BaAl2S4 (I422) by SG4 → bulk modulus 35 GPa